Simulation summary

- Ti2Ni2GaBi (I-42d): r2SCAN me* 0.81 m0
- AgZn2AlSe4 (Fmm2): HSE06 me* 0.15 m0
- HfTeH2 (R3m): HSE06 me* 0.28 m0
- Cu2AlBSe4 (I-4): PBEsol me* 0.13 m0
- K2ScSbTe4 (P2/m): LDA (remark: doubtful) me* 0.19 m0
- CdAl4AsP3S (Pm): r2SCAN me* 0.34 m0
- Zn4HgSeTe4 (P1): r2SCAN me* 0.09 m0
- Li2SrSe2 (P-3m1): TPSS me* 0.62 m0
- Bi4Se3O4 (Amm2): SCAN+rVV10 me* 0.42 m0
- NaAlSn2O6 (R3): HSE06 me* 0.30 m0
- InSbO3 (R-3): r²SCAN+D3(BJ) (remark: doubtful) me* 1.34 m0
- Mg2ZnAl3Sb3Te3 (Cm): WC me* 0.10 m0